Calculated properties

- Tl2PbCuF6 (P-1): r²SCAN+U Tl 6s orbital occupancy per atom 1.9, Tl 6s-band center vs. VBM (occupied states) -2.63 eV, Tl 6p orbital occupancy per atom 0.5, Tl 6p-band center vs. VBM (occupied states) -3.32 eV, Pb 6s orbital occupancy per atom 1.8, Pb 6s-band center vs. VBM (occupied states) -5.03 eV
- Mg$_3$Ag$_6$Ga (P2$_1$/m): DFT (r2SCAN) Ag 4d orbital occupancy per atom 9.9, occupied Ag 4d band center relative to the Fermi level -5.28 eV, Ga 4s orbital occupancy per atom 1.5, occupied Ga 4s band center relative to the Fermi level -6.25 eV, Ga 4p orbital occupancy per atom 2.8, occupied Ga 4p band center relative to the Fermi level -3.28 eV
- C10H12AgN5O3 (C2/c): r²SCAN+rVV10 N 2p orbital occupancy per atom 3.5, N 2p-band center vs. VBM (occupied states) -5.73 eV, H 1s orbital occupancy per atom 0.6, H 1s-band center vs. VBM (occupied states) -6.86 eV
- Cs$_3$Na$_2$TiP$_3$ (Cmce): r²SCAN+rVV10 Cs 5p orbital occupancy per atom 5.9, Cs 5p-band center vs. VBM (occupied states) -9.50 eV, Ti 3d orbital occupancy per atom 2.7, Ti 3d-band center vs. VBM (occupied states) -1.33 eV, P 3p orbital occupancy per atom 4.5, P 3p-band center vs. VBM (occupied states) -1.12 eV